DFT results

Q: What does r2SCAN+D3(BJ) give for a (11-20) slab of 2H-YCuO2 (P6_3/mmc) (8.8-Å-thick slab) (remark: doubtful: it includes the strain energy of another functional's geometry)?
A: The surface energy γ is 1.3 J/m².

Q: What does r2SCAN give for the (110) surface of Mg2Zr2Ti (I4/mmm) (6.4 Å film)?
A: The surface energy γ is 1.5 J/m².

Task: estimate the LDA result for a (100) slab of tetragonal La2ScGe2 (P4/mbm) (7.5-Å-thick slab) (remark: doubtful: it includes the strain energy of another functional's geometry).
Answer: surface energy γ 1.4 J/m²

Task: estimate the vdW-DF2 result for the (010) surface of CaAgGe2 (P21/m) (4.2 Å film) (remark: doubtful: it includes the strain energy of another functional's geometry).
Answer: surface energy γ 0.6 J/m²